Simulation summary

[transition-state theory on r²SCAN+rVV10] amorphous HfO2 with 6.7 OH per nm², tetraisopropoxohafnium adsorbed on a full inhibitor layer of bis(dimethylamino)dimethylsilane (bound by SiMe2(NMe2)2 + H* → SiC4H12N* + C2H7N; 1.7 per nm²), less one molecule per cell,, 1.19 nm² cell, gas at 10 Pa (remark: not checked against measurements; crowded by its periodic images; one patch of a glass that a learned potential made; with estimated vibrations): log₁₀ of the equilibrium fractional surface coverage of the undissociated molecule at 250 °C, reactions excluded = -2.3
[transition-state theory on rev-vdW-DF2//r²SCAN+rVV10] a-SiO₂ (4.1 OH/nm²), reaction O-H* + Ru(tmm)(CO)3 → O-Ru(CO)3(tmm·H)* (Ru(tmm)(CO)3 = tricarbonyl(trimethylenemethane)ruthenium) at a full inhibitor layer of phenol (bound by phenol + OH* → C6H5O* + H2O; 4.1 per nm²), less one molecule per cell,, surface cell area 1.45 nm², p = 10 Pa (remark: not checked against measurements; from a constrained structure, not a true saddle; one patch of a glass that a learned potential made; the product can fall back, so it assumes a further step that takes 1 s; the slab has a lower form; with estimated vibrations): log10 of the site-normalized net reaction rate in s⁻¹ at 150 °C, with competing channels neglected = -32.8, log10 of the site-normalized net reaction rate in s⁻¹ at 250 °C, with competing channels neglected = -29.3, log10 of the site-normalized net reaction rate in s⁻¹ at 350 °C, with competing channels neglected = -26.9
[rev-vdW-DF2//r²SCAN+rVV10] bare TiN(100), reaction Ru(chd)(CO)3 → C9H7O3Ru* + H* (by C-H scission, on the surface's metal atoms; Ru(chd)(CO)3 = tricarbonyl(1,3-cyclohexadiene)ruthenium) at a full inhibitor layer of aniline (bound by aniline → C6H6N* + ½ H2; 4.5 per nm²), 1.78 nm² cell (remark: not checked against measurements; from a constrained structure, not a true saddle): E_TS − E(separated reactants) = 4.65 eV, surface reaction barrier starting from the adsorbed state = 5.07 eV, TS energy on the inhibited surface relative to that on the uninhibited surface, each at its best site = 4.50 eV
[transition-state theory on rev-vdW-DF2//r²SCAN+rVV10] bare W(110), reaction Ru(tmm)(CO)3 → Ru(tmm)(CO)2* + CO* (Ru(tmm)(CO)3 = tricarbonyl(trimethylenemethane)ruthenium) at a full inhibitor layer of butanal (bound by butanal → C4H7O* + ½ H2; 4.0 per nm²), less one molecule per cell,, 1.48 nm² cell, gas at 10 Pa (remark: not checked against measurements; from a constrained structure, not a true saddle; the inhibitors move aside, over an unknown barrier; the rate leaves out the wait in a deeper state, so may be far too fast; the top may be a constrained point on the way into the layer; the top may be too high; with estimated vibrations): log10 of the site-normalized net reaction rate in s⁻¹ at 150 °C, with competing channels neglected = -7.0, log10 of the site-normalized net reaction rate in s⁻¹ at 250 °C, with competing channels neglected = -6.3, log10 of the site-normalized net reaction rate in s⁻¹ at 350 °C, with competing channels neglected = -5.7
[transition-state theory on rev-vdW-DF2//r²SCAN+rVV10] clean Cu(111) surface, (1-ethyl-1,4-cyclohexadiene)(ethylbenzene)ruthenium adsorbed on a full inhibitor layer of aniline (bound by aniline → C6H6N* + ½ H2; 5.4 per nm²), surface cell area 1.48 nm², p = 10 Pa (remark: not checked against measurements; with estimated vibrations): log₁₀ of the equilibrium fractional surface coverage of the undissociated molecule at 250 °C, reactions excluded = -10.0
[transition-state theory on r²SCAN+rVV10] clean Ru(0001) surface, bis(ethylcyclopentadienyl)ruthenium adsorbed on a full inhibitor layer of 1-octanethiol (bound by OctSH → C8H17S* + ½ H2; 5.7 per nm²), surface cell area 1.57 nm², p = 10 Pa (remark: not checked against measurements; with estimated vibrations): log₁₀ of the equilibrium fractional surface coverage of the undissociated molecule at 250 °C, reactions excluded = -10.9